## monoclinic BeAlH5 (P21, #4)
DFT (r2SCAN) results
field gradient Vzz (Be): -0.091 ×10²¹ V/m²
field gradient's asymmetry (Be): 0.31
quadrupole coupling size (Be): 0.116 MHz
highest NQR line (Be): 0.059 MHz
field gradient Vzz (Al): 0.32 ×10²¹ V/m²
field gradient's asymmetry (Al): 0.32

## trigonal Ni2Al2Se5 (P-3m1, #164)
r²SCAN+rVV10 results
field gradient Vzz (Ni): 1.46 ×10²¹ V/m²
field gradient's asymmetry (Ni): 0.00
quadrupole coupling size (Ni): 5.70 MHz
highest NQR line (Ni): 2.85 MHz
field gradient Vzz (Al): -2.32 ×10²¹ V/m²
field gradient's asymmetry (Al): 0.00